Calculated properties

## GaAlAs2 (P-4m2) with Cd on 6.25% of the Ga sites (6.8×10²⁰ cm⁻³), ordered alloy, periodic array of neutral dopants, at the undoped r2SCAN lattice, no spin-orbit coupling
HSE06 on r2SCAN geometries results
remark: not checked against measurements
dopant scattering potential for holes (rms matrix element times cell volume, between states 0.55 Å⁻¹ apart and 0.21 eV from the band edge): 22 eV Å³

## InP (F-43m) with Mn replacing 3.12% of the In atoms (6.1×10²⁰ cm⁻³), periodic array of neutral dopants, at the undoped r2SCAN+rVV10 lattice, site symmetry -43m, no spin-orbit coupling
r²SCAN results
remark: not checked against measurements
dopant scattering potential for holes (rms matrix element times cell volume, between states 0.53 Å⁻¹ apart and 0.23 eV from the band edge): 110 eV Å³

## Mg-substituted InAlP2 (P-4m2, 12.5% of the In sublattice, dopant concentration 1.4×10²¹ cm⁻³), ordered alloy, periodic array of neutral dopants, at the undoped r2SCAN lattice, no spin-orbit coupling
TASK on r2SCAN geometries results
remark: not checked against measurements
dopant scattering potential for holes (rms matrix element times cell volume, between states 0.78 Å⁻¹ apart and 0.21 eV from the band edge): 34 eV Å³

## BP (F-43m) at 6.25% Ge occupancy of the P site (2.7×10²¹ Ge atoms per cm³), periodic array of neutral dopants, at the undoped r2SCAN lattice, no spin-orbit coupling
r²SCAN results
remark: not checked against measurements
dopant scattering potential for holes (rms matrix element times cell volume, between states 0.98 Å⁻¹ apart and 0.48 eV from the band edge): 94 eV Å³

## AlAs (F-43m) at 6.25% Ge occupancy of the As site (1.4×10²¹ Ge atoms per cm³), periodic array of neutral dopants, at the undoped r2SCAN lattice, no spin-orbit coupling
TASK on r2SCAN geometries results
remark: not checked against measurements
dopant scattering potential for holes (rms matrix element times cell volume, between states 0.78 Å⁻¹ apart and 0.18 eV from the band edge): 150 eV Å³

## 4H-SiC (P63mc) with Cd on 2.78% of the C sites (1.3×10²¹ cm⁻³), periodic array of neutral dopants, site beside 4 Si (hexagonal), at the undoped r2SCAN lattice, site symmetry 3m, no spin-orbit coupling
LAK on r2SCAN geometries results
remark: not checked against measurements; another form is close in energy, and other methods may prefer it
dopant scattering potential for holes (rms matrix element times cell volume, between states 0.79 Å⁻¹ apart and 0.27 eV from the band edge): 67 eV Å³

## InSb (F-43m) with Mg replacing 3.12% of the In atoms (4.5×10²⁰ cm⁻³), periodic array of neutral dopants, at the undoped r2SCAN+rVV10 lattice, no spin-orbit coupling
r²SCAN results
remark: not checked against measurements
dopant scattering potential for holes (rms matrix element times cell volume, between states 0.48 Å⁻¹ apart and 0.25 eV from the band edge): 21 eV Å³